Simulation summary

compound, space group, case, method, VBM depth below vacuum [eV]
(11-20)-oriented BeCd2ZnS4 surface, "R3m, no. 160", thickness t = 9.6 Å, HSE06 hybrid DFT, 6.57